r2SCAN+rVV10 gives Ca4SbNTe in Cmcm a highest phonon frequency of 488 cm-1, a mean phonon frequency of 185 cm-1, a Debye temperature of the mean phonon frequency of 355 K, a widest phonon gap of 0 cm-1, a zero point energy of 34.4 meV/atom and an isochoric specific heat at 298 K of 0.379 J/(g K).
r2SCAN+rVV10 gives BaAg2SnSe2S2 in C2 a highest phonon frequency of 361 cm-1, a highest longitudinal phonon frequency at gamma of 361 cm-1, a mean phonon frequency of 135 cm-1, a Debye temperature of the mean phonon frequency of 259 K, a widest phonon gap of 67 cm-1 and a zero point energy of 25.1 meV/atom.
DFT (r2SCAN) predicts that Sr2Ta2O7 (strontium tantalum oxide) in C2/m has a highest phonon frequency of 922 cm-1, a highest longitudinal phonon frequency at gamma of 918 cm-1, a mean phonon frequency of 334 cm-1, a Debye temperature of the mean phonon frequency of 642 K, a widest phonon gap of 169 cm-1 and a zero point energy of 62.2 meV/atom.
r2SCAN+rVV10 predicts that Sr6N2Te3 in I4/mmm has a highest phonon frequency of 475 cm-1, a highest longitudinal phonon frequency at gamma of 473 cm-1, a mean phonon frequency of 152 cm-1, a Debye temperature of the mean phonon frequency of 291 K, a widest phonon gap of 61 cm-1 and a zero point energy of 28.2 meV/atom.
DFT (r2SCAN) predicts that CuMnIn4S8 (copper manganese indium sulfide) in R3m has a highest phonon frequency of 369 cm-1, a mean phonon frequency of 190 cm-1, a Debye temperature of the mean phonon frequency of 364 K, a widest phonon gap of 23 cm-1, a zero point energy of 35.3 meV/atom and an isochoric specific heat at 298 K of 0.386 J/(g K).
DFT (r2SCAN) gives Sc3S2 (scandium sulfide) in R-3m a highest phonon frequency of 339 cm-1, a mean phonon frequency of 223 cm-1, a Debye temperature of the mean phonon frequency of 427 K, a widest phonon gap of 65 cm-1, a zero point energy of 41.4 meV/atom and an isochoric specific heat at 298 K of 0.564 J/(g K).
r2SCAN+rVV10 gives BaSrS2 in P4/nmm a highest phonon frequency of 289 cm-1, a highest longitudinal phonon frequency at gamma of 289 cm-1, a mean phonon frequency of 145 cm-1, a Debye temperature of the mean phonon frequency of 279 K, a widest phonon gap of 0 cm-1 and a zero point energy of 27.0 meV/atom.
DFT (r2SCAN) predicts that TlNdMo2O8 in P4/nnc has a highest phonon frequency of 939 cm-1, a mean phonon frequency of 346 cm-1, a Debye temperature of the mean phonon frequency of 664 K, a widest phonon gap of 386 cm-1, a zero point energy of 64.3 meV/atom and an isochoric specific heat at 298 K of 0.344 J/(g K).
r2SCAN+rVV10 predicts that CaSeO4·2H2O in C2/c has a highest phonon frequency of 3642 cm-1, a highest longitudinal phonon frequency at gamma of 3642 cm-1, a mean phonon frequency of 812 cm-1, a Debye temperature of the mean phonon frequency of 1557 K, a widest phonon gap of 1769 cm-1 and a zero point energy of 151.0 meV/atom.
r2SCAN+rVV10 gives SmSI in R-3m a highest phonon frequency of 311 cm-1, a highest longitudinal phonon frequency at gamma of 311 cm-1, a mean phonon frequency of 143 cm-1, a Debye temperature of the mean phonon frequency of 275 K, a widest phonon gap of 61 cm-1 and a zero point energy of 26.6 meV/atom.
r2SCAN+rVV10 gives Ca3Se2S in Immm a highest phonon frequency of 309 cm-1, a highest longitudinal phonon frequency at gamma of 309 cm-1, a mean phonon frequency of 170 cm-1, a Debye temperature of the mean phonon frequency of 327 K, a widest phonon gap of 0 cm-1 and a zero point energy of 31.7 meV/atom.
DFT (r2SCAN) gives YNiB4 (yttrium nickel boride) in I4/mmm a highest phonon frequency of 1135 cm-1, a mean phonon frequency of 485 cm-1, a Debye temperature of the mean phonon frequency of 931 K, a widest phonon gap of 28 cm-1, a zero point energy of 90.3 meV/atom and an isochoric specific heat at 298 K of 0.508 J/(g K).
r2SCAN+rVV10 predicts that YAg3Te3 (yttrium silver telluride) in R-3 has a highest phonon frequency of 175 cm-1, a highest longitudinal phonon frequency at gamma of 173 cm-1, a mean phonon frequency of 93 cm-1, a Debye temperature of the mean phonon frequency of 178 K, a widest phonon gap of 0 cm-1 and a zero point energy of 17.2 meV/atom.
DFT (r2SCAN) predicts that ScSeS in C2/m has a highest phonon frequency of 364 cm-1, a highest longitudinal phonon frequency at gamma of 361 cm-1, a mean phonon frequency of 190 cm-1, a Debye temperature of the mean phonon frequency of 365 K, a widest phonon gap of 0 cm-1 and a zero point energy of 35.4 meV/atom.
DFT (r2SCAN) gives SrInF5 (strontium indium fluoride) in C2/c a highest phonon frequency of 599 cm-1, a highest longitudinal phonon frequency at gamma of 599 cm-1, a mean phonon frequency of 231 cm-1, a Debye temperature of the mean phonon frequency of 442 K, a widest phonon gap of 51 cm-1 and a zero point energy of 42.9 meV/atom.
DFT (r2SCAN) predicts that Li2Si2O5 in Ccc2 has a highest phonon frequency of 1265 cm-1, a highest longitudinal phonon frequency at gamma of 1265 cm-1, a mean phonon frequency of 516 cm-1, a Debye temperature of the mean phonon frequency of 990 K, a widest phonon gap of 124 cm-1 and a zero point energy of 95.9 meV/atom.